1. C₇H₁₀Cl₃NO₄ (space group No. 144): r2SCAN+rVV10 electrons per atom (filled shells, N 2p) 3.6, band centre from the valence band top (filled shells, N 2p) -6.35 eV, electrons per atom (filled shells, Cl 3p) 5.0, band centre from the valence band top (filled shells, Cl 3p) -2.57 eV
2. ScNb₃P₆O₂₄ (space group No. 146): DFT-r2SCAN volume 14.4 Å³ per atom
3. IrNa₃Br₆ (space group No. 14): r2SCAN+rVV10 nearest neighbours (Ir–Br) 2.50 Å, nearest neighbours (Na–Br) 2.87 Å
4. Pt3Te8 (space group R-3): r2SCAN+rVV10 formation energy -0.27 eV per atom
5. Al₈Fe₄Dy (space group No. 139): DFT-r2SCAN elastic constant (C11) 282 GPa, elastic constant (C12) 36.1 GPa, elastic constant (C13) 42.7 GPa, elastic constant (C33) 268 GPa, elastic constant (C44) 71.9 GPa, elastic constant (C66) 78.5 GPa
6. RuMn₂Ra₃O₉ (space group No. 160): r2SCAN+U formation energy -2.32 eV per atom
7. Ga₂Au₆Mn (space group No. 15): DFT-r2SCAN volume 17.6 Å³ per atom
8. InAu₆ (space group No. 123): DFT-r2SCAN states at Fermi level with spin-orbit coupling 0.32 per eV per atom
9. Al₂ZnAgMg (space group No. 107): DFT-r2SCAN quadrupole coupling size (Al) 0.775 MHz, highest NQR line (Al) 0.232 MHz
10. Cu₆Pt₂Pd (space group No. 166): DFT-r2SCAN mean Bader basin volume (Pd) 15.4 Å³, mean Bader basin volume (Pt) 17.7 Å³, mean Bader basin volume (Cu) 10.9 Å³
11. Y₆CO₂N₂ (space group No. 12): DFT-r2SCAN absorption of a small sphere in water (400 to 700 nm) 25 μm²/μm³, absorption of a small sphere in water (700 to 1350 nm) 15 μm²/μm³
12. VInO₄ (space group No. 12): DFT-r2SCAN electron effective mass 1.90 electron masses